First-principles data

* amorphous SiSrTiOxNy (Si:Sr:Ti = 64:29:7, O:N = 70:30): r²SCAN (remark: a learned potential made the glass) formation energy -2.462 eV/atom
* amorphous Mg55Si45 oxynitride with 22% N: r²SCAN (remark: a learned potential made the glass) formation energy -2.486 eV/atom
* amorphous Al0.72Si0.28O1.64: r²SCAN (remark: a learned potential made the glass) formation energy -3.046 eV/atom
* amorphous SiLaTaOxNy (Si:La:Ta = 74:16:10, O:N = 65:35): r²SCAN (remark: a learned potential made the glass) formation energy -2.303 eV/atom
* amorphous Si67La33 oxide: r²SCAN (remark: a learned potential made the glass) formation energy -3.189 eV/atom
* amorphous Ge0.32Se0.449S0.231: r²SCAN+D3 (remark: a learned potential made the glass) formation energy -0.217 eV/atom
* amorphous Si0.85Al0.15O1.925: r²SCAN (remark: a learned potential made the glass) formation energy -2.918 eV/atom
* amorphous SiYTiOxNy (Si:Y:Ti = 80:15:5, O:N = 62:38): r²SCAN (remark: a learned potential made the glass) formation energy -2.276 eV/atom
* amorphous Ge0.07As0.21Se0.72: r²SCAN+D3 (remark: a learned potential made the glass) formation energy -0.036 eV/atom
* amorphous Si0.89Al0.11O1.945: r²SCAN (remark: a learned potential made the glass) formation energy -2.918 eV/atom
* amorphous Ge0.3Si0.08Te0.465Se0.155: r²SCAN+D3 (remark: a learned potential made the glass) formation energy -0.031 eV/atom
* amorphous Si77La23 oxynitride with 23% N: r²SCAN (remark: a learned potential made the glass) formation energy -2.622 eV/atom
* amorphous Si0.58La0.34Ti0.08O1.83: r²SCAN (remark: a learned potential made the glass) formation energy -3.234 eV/atom
* amorphous Al0.45La0.44Si0.11O1.555: r²SCAN (remark: a learned potential made the glass) formation energy -3.384 eV/atom
* amorphous Ge0.17Te0.83: r²SCAN+D3 (remark: a learned potential made the glass) formation energy 0.078 eV/atom
* amorphous Ge0.18Si0.17Se0.65: r²SCAN+D3 (remark: a learned potential made the glass) formation energy -0.290 eV/atom
* amorphous Si0.72Mg0.28O1.72: r²SCAN (remark: a learned potential made the glass) formation energy -2.903 eV/atom
* amorphous Si0.1Sb0.18Se0.72: r²SCAN+D3 (remark: a learned potential made the glass) formation energy -0.177 eV/atom
* amorphous Ta0.45Si0.35Ti0.1Y0.1O2.175: r²SCAN (remark: a learned potential made the glass) formation energy -3.030 eV/atom
* amorphous Ge0.22Si0.05Se0.73: r²SCAN+D3 (remark: a learned potential made the glass) formation energy -0.174 eV/atom
* amorphous Si0.45Ta0.43Y0.12O2.155: r²SCAN (remark: a learned potential made the glass) formation energy -3.017 eV/atom
* amorphous Ga0.08Si0.17Se0.75: r²SCAN+D3 (remark: a learned potential made the glass) formation energy -0.285 eV/atom
* amorphous Si0.77Al0.23O1.885: r²SCAN (remark: a learned potential made the glass) formation energy -2.938 eV/atom
* amorphous Sr37Al21Si21Ta21 oxide: r²SCAN (remark: a learned potential made the glass) formation energy -3.158 eV/atom